DFT results

| crystal | space group | case | functional | remark | result |
|---|---|---|---|---|---|
| MgYAu2 | No. 194 | Pb at the Mg position, 1 in 8 | HSEsol | - | DOS within ~0.4 eV of E_F 0.425 states/eV per atom |
| HfZrAg | No. 129 | Zn at the Ag position, 1 in 8 | HSE12 | - | DOS within ~0.4 eV of E_F 0.671 states/eV per atom |
| auricupride (AuCu3) | - | Co at the Au position, 1 in 8 | PBEsol | - | DOS within ~0.4 eV of E_F 0.350 states/eV per atom; spin polarisation near the Fermi level -18.10 %; largest atomic spin magnetic moment 1.146 μ_B |
| Ca2RuIr3Si4 | No. 115 | Pd at the Ru position, 1 in 4 | HISS | - | DOS within ~0.4 eV of E_F 0.297 states/eV per atom |
| Nb6WIr | Amm2 | Sn substituting for Nb (site 1 of 4), 1 in 24 | OFR2 | - | DOS within ~0.4 eV of E_F 0.683 states/eV per atom |
| Cu3Al | Pmmn | Au substituting for Al, 1 in 8 | r²SCAN+SOC | - | DOS within ~0.4 eV of E_F 0.293 states/eV per atom |
| MgRh2Zn3Si2 | No. 156 | Ge at the Si position (site 1 of 2), 1 in 8 | BEEF-vdW | - | DOS within ~0.4 eV of E_F 0.225 states/eV per atom |
| Ta3CrSe8 | No. 187 | neutral Se monovacancy (site 4 of 4), 36-atom cell | r²SCAN+rVV10 | not the ground state | DOS within ~0.4 eV of E_F 0.412 states/eV per atom; spin polarisation near the Fermi level 11.04 %; total magnetization of the cell 11.12 μ_B; largest atomic spin magnetic moment 2.841 μ_B |
| Y2Pd4Ga3Ge | P-4m2 | neutral Pd-on-Ga antisite (5-fold site), 30-atom cell | HSEsol | - | DOS within ~0.4 eV of E_F 0.413 states/eV per atom |
| LaAg6Al2 | No. 123 | Sn at the Al position, 1 in 8 | vdW-DF3-opt1 | - | DOS within ~0.4 eV of E_F 0.424 states/eV per atom |
| L12 Ni3Sn | No. 221 | Y at the Sn position, 1 in 8 | HSE06 | - | DOS within ~0.4 eV of E_F 0.461 states/eV per atom |
| TiTe5 | No. 63 | - | r²SCAN+D3(BJ) | doubtful | DOS within ~0.4 eV of E_F 0.228 states/eV per atom |
| PtTa2S6 | No. 12 | Sb at the S position (site 2 of 3), 1 in 18 | rVV10 | - | DOS within ~0.4 eV of E_F 0.245 states/eV per atom |
| Ti6CoS2 | No. 157 | neutral Ti monovacancy (11-fold site), 27-atom cell | r2SCAN | - | DOS within ~0.4 eV of E_F 0.777 states/eV per atom |
| Nb8Ge | No. 69 | neutral Ge-on-Nb antisite (next to 2 Ge and 12 Nb), 36-atom cell | r²SCAN+SOC | - | DOS within ~0.4 eV of E_F 0.902 states/eV per atom |
| HfZrBiSb | No. 164 | - | HSE06 | - | DOS within ~0.4 eV of E_F 0.304 states/eV per atom |
| Sc2CoSi2 | C2/m | - | r²SCAN+SOC | - | DOS within ~0.4 eV of E_F 0.645 states/eV per atom |
| ScAg2Sb | No. 123 | Ta at the Sc position, 1 in 8 | AM05 | - | DOS within ~0.4 eV of E_F 0.355 states/eV per atom |
| Ni6Cu4Sn3Bi | No. 8 | - | r²SCAN+SOC | - | DOS within ~0.4 eV of E_F 0.513 states/eV per atom |
| La2Ag3Cu2 | C2/m | - | PBEsol | - | DOS within ~0.4 eV of E_F 0.605 states/eV per atom |
| Ta2Mo2SSe7 | No. 6 | Te at the Se position (site 4 of 7), 1 in 14 | optB88-vdW | - | DOS within ~0.4 eV of E_F 0.547 states/eV per atom |
| Rb2LiCdF6 | No. 225 | neutral Li-on-Cd antisite, 40-atom cell | LDA | doubtful: the average over energy may be far from the value at the Fermi level itself, and can even change the other way | DOS within ~0.4 eV of E_F 1.028 states/eV per atom |
| Mg5Rh4In | No. 123 | neutral Mg self-interstitial, 40-atom cell | r²SCAN+rVV10 | - | DOS within ~0.4 eV of E_F 0.439 states/eV per atom |
| La2PtPd5 | No. 55 | neutral La-on-Pd antisite (site 1 of 3), 32-atom cell | r²SCAN+SOC | - | DOS within ~0.4 eV of E_F 0.264 states/eV per atom |
| WMo2VSe8 | No. 156 | - | PBEsol | - | DOS within ~0.4 eV of E_F 0.172 states/eV per atom; spin polarisation near the Fermi level -11.62 %; largest atomic spin magnetic moment 1.086 μ_B |
| VRh3 | Pm-3m | Sb substituting for V, 1 in 8 | PBEsol | - | DOS within ~0.4 eV of E_F 0.738 states/eV per atom |
| Y4O | No. 221 | N at the O position, 1 in 8 | LDA | - | DOS within ~0.4 eV of E_F 1.198 states/eV per atom |
| Y2GaSi2 | No. 127 | neutral Si-on-Ga antisite, 30-atom cell | PBEsol | - | DOS within ~0.4 eV of E_F 0.372 states/eV per atom |
| Pd5AuAs | No. 123 | Zn at the Pd position (11-fold site), 1 in 20 | HISS | - | DOS within ~0.4 eV of E_F 0.318 states/eV per atom |
| BaAuGe | No. 198 | Al at the Ge position, 1 in 8 | r²SCAN+SOC | - | DOS within ~0.4 eV of E_F 0.454 states/eV per atom |
| Sc4SnC2Se | No. 187 | neutral Sc monovacancy (site 2 of 2), 32-atom cell | r²SCAN+SOC | - | DOS within ~0.4 eV of E_F 0.261 states/eV per atom |
| Hf2TiMoN2 | No. 38 | B at the N position (next to 4 Hf, 1 Mo and 1 Ti), 1 in 8 | HISS | - | DOS within ~0.4 eV of E_F 0.300 states/eV per atom |